Task: estimate the DFT (r2SCAN) result for a LiIn(110) slab (space group #221) (14.2 Å film).
Answer: density of states within about 0.2 eV of the Fermi level 0.262 states/eV per atom

Q: What does DFT (r2SCAN) give for a PdAuSn₈(010) slab (space group #21) (11.5 Å film)?
A: The density of states within about 0.2 eV of the Fermi level is 0.404 states/eV per atom.

Task: estimate the DFT (PBE) result for an ordered Sn₀.₅Ge₀.₅(101̄0) slab (space group #164) (7.6 Å film, hydrogen-capped).
Answer: surface energy relative to the bulk and H2 molecules 0.259 J/m²

Task: estimate the DFT (PBE) result for an α-Ga₂O₃(101̄1) slab (space group #167) (4.2 Å film).
Answer: electron affinity 4.84 eV
As measured, Ga2O3 (C2/m) has an electron affinity of 4 eV (approximate).

Q: What does PBE+D3(BJ) give for a P substitutional on S (site 1 of 4) in TaMoS₄ (space group #164) (1 in 24) (remark: doubtful: the average over energy may be far from the value at the Fermi level itself, and can even change the other way)?
A: The density of states within about 0.4 eV of the Fermi level is 0.334 states/eV per atom.

Q: What does HSE06@PBE give for a scheelite-type PbMoO₄(001) slab (6.2 Å film)?
A: The calculated smallest direct gap is 4.622 eV.

Q: What does DFT (r2SCAN) give for a Cd₂ZnS₃(100) slab (space group #5) (6.0 Å film)?
A: The surface energy is 0.51 J/m2.

Q: What does DFT (r2SCAN) give for a neutral C antisite on the N site in NbWCN (space group #25) (32-atom cell)?
A: The mean outward shift of the defect site's first shell of neighbours is -0.004 Å and the largest shift of a host atom is 0.010 Å.

Q: What does rev-vdW-DF2 give for a free-standing 2D crystal of Cr₃AlO₄Cl₄ (space group #38) (2 layers)?
A: The largest spin moment on one atom is 2.826 μB.

Q: What does DFT (PBEsol) give for the neutral Zr vacancy in ZrVN₂ (space group #164) (under -4.5% of biaxial strain in the (0001) plane (on the ordered crystal's own axes), 36-atom cell)?
A: The density of states within about 0.4 eV of the Fermi level is 0.528 states/eV per atom.

Task: estimate the r2SCAN+rVV10 result for ordered CdS₀.₅Se₀.₅ (space group #160).
Answer: calculated smallest direct gap 1.028 eV

Q: What does PET-OMAD-S (machine-learned potential) give for InAl₃NAs₃ (space group #25)?
A: The volume is 20.5 Å³/atom.

Q: What does DFT (PBEsol) give for a Mg₂Cd₂HgTeSe₄(100) slab (space group #5) (4.8 Å film)?
A: The surface energy is 0.55 J/m2.

Task: estimate the optB88-vdW result for La₃Pd₃As₄ (space group #220).
Answer: density of states within about 0.4 eV of the Fermi level 0.768 states/eV per atom

Q: What does DFT-LDA give for Ge₂SiC (space group #156)?
A: The density of states within about 0.4 eV of the Fermi level is 0.136 states/eV per atom.

Task: estimate the DFT (PBEsol) result for P substituting for As in LiAsSe2 (space group C2/m) (1 in 8).
Answer: substitution energy 0.19 eV

Q: What does HSEsol give for SnSi3 (space group P3m1)?
A: The calculated band gap is 0.44 eV.

Q: What does DFT (PBEsol) give for a CdHgZnS₃(112̄0) slab (space group #156) (4.0 Å film)?
A: The surface energy is 0.28 J/m2.

Q: What does PET-OMAD-S (machine-learned potential) give for SnPbGe₂ (space group #156)?
A: The formation energy is 0.16 eV/atom.

Q: What does DFT (PBEsol) give for W substituting for Cu in Cu (space group Fm-3m) (1 in 27)?
A: The lattice constant a is 3.595 Å, the mean distance from the doped site to its 12 nearest neighbours is 2.565 Å and the change in volume per atom is 2.054 %.

Task: estimate the DFT-LDA result for a neutral As antisite on the P site in InGaPAs (space group #25) (32-atom cell, from the pure elements) (remark: doubtful: it includes the strain energy of another functional's geometry).
Answer: formation energy 0.02 eV

Task: estimate the revPBE+D3(BJ) result for a P substitutional on Sn in ordered Sn₀.₇₅Si₀.₂₅C (space group #215) (1 in 12) (remark: doubtful).
Answer: net spin moment of the cell 0.391 μB and largest spin moment on one atom 0.042 μB

Task: estimate the DFT (PBEsol) result for Cd₈Te₃SSe₄ (space group #160).
Answer: energy of mixing from Cd2SSe and Cd2TeSe in the R3m structure 7.054 meV/atom

Q: What does revPBE give for Re substituting for Mo in NbMoS4 (space group P-6m2) (under +3% of biaxial strain in the (0001) plane, 1 in 4)?
A: The density of states within about 0.4 eV of the Fermi level is 0.456 states/eV per atom.

Q: What does PBE+D3(BJ) give for a vanadium substitutional on Ti in Hf₂TiSe₆ (space group #164) (1 in 4)?
A: The density of states within about 0.4 eV of the Fermi level is 0.255 states/eV per atom and the spin polarisation near the Fermi level is 32.89 %.

Task: estimate the MACE-MPA-0 (machine-learned potential) result for a bcc Fe(001) slab (11.3 Å film).
Answer: surface energy 2.50 J/m2
In experiments on Fe (Im-3m), the mean surface energy is 2.1 J/m² (generally measured just below the melting point).

Task: estimate the DFT (PBEsol) result for LaRu2P2 (space group I4/mmm).
Answer: formation energy -1.09 eV/atom

Task: estimate the DFT (PBE) result for GaAs (space group P63/mmc).
Answer: density of states within about 0.4 eV of the Fermi level 0.466 states/eV per atom

Q: What does PET-OMAD-S (machine-learned potential) give for Na₃AgLi₄S₄ (space group #215)?
A: The volume is 18.8 Å³/atom.

Task: estimate the DFT (PBE) result for a Bi substitutional on Ti in tetragonal perovskite PbTiO₃ (25% Bi).
Answer: net spin moment of the cell 0.999 μB and largest spin moment on one atom 0.162 μB

Q: What does SevenNet-l3i5 (machine-learned potential) give for a neutral Kr interstitial in ZrO2 (space group Ccce) (under +2% of biaxial strain in the (110) plane, 24-atom cell, Zr-rich)?
A: The formation energy is 9.12 eV.

Task: estimate the rev-vdW-DF2 result for the neutral W vacancy in NbWSe₄ (space group #187) (24-atom cell) (remark: doubtful).
Answer: density of states within about 0.4 eV of the Fermi level 0.755 states/eV per atom